InGaSeTe in #187, substitutional phosphorus on the tellurium site, 1 in every 8 substituted by PBE+D3 (remark: doubtful: the moment doesn't fit the electron count, so bands are partly filled on this k-mesh) → net spin magnetic moment per cell 0.555 μB, max. atomic spin moment ms 0.097 μB
Al3GaN4 in #221, neutral missing aluminum atom, periodic cell with 32 atoms by DFT (PBE) (remark: doubtful: the moment doesn't fit the electron count, so bands are partly filled on this k-mesh) → net spin magnetic moment per cell 0.594 μB, max. atomic spin moment ms 0.019 μB
Ge3N4 (germanium(IV) nitride) in #159, substitutional carbon on the nitrogen site (site 4 of 4), 1 in every 16 substituted by r²SCAN+rVV10 → net spin magnetic moment per cell 1 μB, max. atomic spin moment ms 0.423 μB
HfGeO4 (hafnium germanate) in #65, neutral missing hafnium atom, periodic cell with 24 atoms by DFT-LDA → net spin magnetic moment per cell 0.001 μB, max. atomic spin moment ms 0.002 μB
cubic perovskite BZO, substitutional nitrogen on the oxygen site, dopant: N, 8.33% by vdW-DF2 → net spin magnetic moment per cell 1 μB, max. atomic spin moment ms 0.724 μB
CaCdMo2O8 in #82, substitutional vanadium on the molybdenum site (site 2 of 2), 1 in every 4 substituted by DFT (PBEsol) → net spin magnetic moment per cell 1 μB, max. atomic spin moment ms 0.139 μB
B-type scandium(III) oxide, neutral missing scandium atom (site 3 of 3), periodic cell with 45 atoms by r2SCAN meta-GGA → net spin magnetic moment per cell 3 μB, max. atomic spin moment ms 0.593 μB
GaAl3B2N6 in #8, neutral missing nitrogen atom (site 6 of 6), periodic cell with 36 atoms by DFT (PBEsol) → net spin magnetic moment per cell 0.999 μB, max. atomic spin moment ms 0.188 μB
rutile GeO2 in P42/mnm, Bi substituting for Ge, 1 in 8 by DFT (PBEsol) (remark: doubtful) → net spin magnetic moment per cell 0.111 μB, max. atomic spin moment ms 0.027 μB
demicheleite-(Br) (bismuth sulfide bromide) in #62, substitutional lead on the bismuth site, dopant: Pb, 12.5% by revTPSS (remark: doubtful) → net spin magnetic moment per cell 0.002 μB, max. atomic spin moment ms 0.000 μB
Cd2ZnS2Se in P3m1, As substituting for S (next to 3 Cd and 1 Zn), 12.5% As by PBE0 (remark: doubtful) → net spin magnetic moment per cell 1 μB
SnTi2S6 in #164, substitutional bismuth on the sulfur site (site 1 of 3), dopant: Bi, 16.7% by LDA (VWN) (remark: doubtful) → net spin magnetic moment per cell 0.000 μB, max. atomic spin moment ms 0.000 μB
MnPd2Li in Fm-3m, neutral Li vacancy, 32-atom cell by WC (remark: doubtful) → net spin magnetic moment per cell 35.65 μB
Ga2SeS in P3m1, As substituting for Se (site 2 of 2), 1 in 8 by DFT-LDA (remark: doubtful: the moment doesn't fit the electron count, so bands are partly filled on this k-mesh) → net spin magnetic moment per cell 0.533 μB, max. atomic spin moment ms 0.045 μB
ScBiSb2Te6, neutral Bi-on-Te antisite (site 5 of 6) in a sheet, 20-atom cell by r²SCAN+rVV10 (remark: doubtful: the moment doesn't fit the electron count, so bands are partly filled on this k-mesh) → net spin magnetic moment per cell 0.778 μB, max. atomic spin moment ms 0.083 μB
AlSb (aluminium antimonide) in #156, neutral missing antimony atom, +1% biaxial strain in the (0001) plane, 36-atom supercell by SCAN (remark: doubtful) → net spin magnetic moment per cell 0.500 μB, max. atomic spin moment ms 0.037 μB
TaNb3N4 in Pmm2, neutral Nb vacancy (site 1 of 3), 32-atom cell by RPBE (remark: doubtful) → net spin magnetic moment per cell 0.247 μB, max. atomic spin moment ms 0.041 μB
HfS2, neutral Hf vacancy in a sheet, 36-atom cell by DFT (PBE) (remark: doubtful: the moment doesn't fit the electron count, so bands are partly filled on this k-mesh) → net spin magnetic moment per cell 3 μB, max. atomic spin moment ms 0.278 μB
Mn2GaAlSn2 in #99, neutral tin-on-gallium antisite defect, periodic cell with 24 atoms by DFT (PBEsol) (remark: doubtful: two programs disagree under PBEsol) → net spin magnetic moment per cell 15.49 μB
In3GaTe2Se2 in #156, substitutional bromine on the selenium site (next to 3 Ga), 1 in every 8 substituted by PBE+D4 (remark: doubtful) → net spin magnetic moment per cell 0.099 μB, max. atomic spin moment ms 0.010 μB
Li2NbAsO6 in #146, substitutional hafnium on the niobium site, 1 in every 4 substituted by DFT (PBEsol) (remark: doubtful) → net spin magnetic moment per cell 0.998 μB
MgCr2O4 in I41/amd, N substituting for O, 1 in 16 by r2SCAN meta-GGA → net spin magnetic moment per cell 1 μB, max. atomic spin moment ms 2.414 μB
layered lithium cobaltate, substitutional lead on the cobalt site, 1-in-13 doping, with +2% equibiaxial strain parallel to (0001) by DFT (PBE) (remark: doubtful: the moment doesn't fit the electron count, so bands are partly filled on this k-mesh) → net spin magnetic moment per cell 0.859 μB, max. atomic spin moment ms 0.103 μB
H4CoO2Cl2 in C2/m, Te substituting for Cl, 25% Te by DFT (PBEsol) (remark: doubtful: it relaxed to a cell whose proportions differ from the given one's by over 8%) → net spin magnetic moment per cell 3 μB, max. atomic spin moment ms 1.377 μB